Simulation summary

WSiGe in Cmmm, periodic 1/1 multilayer
functional: GGA-PBE
mean density of states in a window of roughly ±0.4 eV centred on EF: 0.215 states/eV per atom
isotropic shear modulus μ (Hill approximation): 159.3 GPa
polycrystalline Young's modulus (Hill): 374.2 GPa
Poisson's ratio (Hill): 0.174
polycrystalline longitudinal elastic wave velocity vl: 6.116 km s⁻¹
shear sound speed (polycrystalline): 3.841 km s⁻¹

SnSb in P6/mmm, 4 + 4 superlattice
functional: TPSS
mean density of states in a window of roughly ±0.4 eV centred on EF: 0.538 states/eV per atom

Ta2Mo2CN in P2/m
functional: SCAN
mean density of states in a window of roughly ±0.4 eV centred on EF: 0.468 states/eV per atom

NiCoFe in P3m1
functional: r²SCAN
mean density of states in a window of roughly ±0.4 eV centred on EF: 0.965 states/eV per atom
spin polarization ratio near the Fermi energy: -72.39 %
max. atomic spin moment ms: 2.840 Bohr magnetons

ThGeTe in I4/mmm
functional: r²SCAN
mean density of states in a window of roughly ±0.4 eV centred on EF: 0.230 states/eV per atom

Fe2CaSrO4 in P4/mmm, periodic 1/1 multilayer
functional: revPBE
mean density of states in a window of roughly ±0.4 eV centred on EF: 0.440 states/eV per atom
spin polarization ratio near the Fermi energy: -58.09 %
max. atomic spin moment ms: 2.721 Bohr magnetons

ditungsten nitride in R-3m
functional: GGA-PBEsol
mean density of states in a window of roughly ±0.4 eV centred on EF: 0.544 states/eV per atom

ordered Mo0.5W0.5Si2 in Pmmn, periodic 2/2 multilayer
functional: GGA-PBEsol
mean density of states in a window of roughly ±0.4 eV centred on EF: 0.123 states/eV per atom

VScSiGe in Pm, periodic 1/1 multilayer
functional: GGA-PBE
mean density of states in a window of roughly ±0.4 eV centred on EF: 0.596 states/eV per atom

Nb2ZrHfS8 in P2/m
functional: PBE+D3(BJ)
mean density of states in a window of roughly ±0.4 eV centred on EF: 0.386 states/eV per atom

PtPdTe2SeS in Pm, 2 + 2 superlattice
functional: PBE+D3(BJ)
mean density of states in a window of roughly ±0.4 eV centred on EF: 0.363 states/eV per atom

Ti4Al2CN in P-3m1, 1 + 1 superlattice
functional: DFT-LDA
mean density of states in a window of roughly ±0.4 eV centred on EF: 0.442 states/eV per atom

WB4 in Immm
functional: GGA-PBEsol
mean density of states in a window of roughly ±0.4 eV centred on EF: 0.103 states/eV per atom

ordered Zr0.5Ti0.5 in P-3m1, periodic 2/2 multilayer
functional: SCAN
mean density of states in a window of roughly ±0.4 eV centred on EF: 1.043 states/eV per atom

Ti2MoWCN in Pmm2, 2 + 2 superlattice
functional: AM05
mean density of states in a window of roughly ±0.4 eV centred on EF: 0.706 states/eV per atom

NiPdPtMn in Pmmm
functional: r²SCAN
mean density of states in a window of roughly ±0.4 eV centred on EF: 0.651 states/eV per atom
spin polarization ratio near the Fermi energy: -22.25 %
max. atomic spin moment ms: 3.907 Bohr magnetons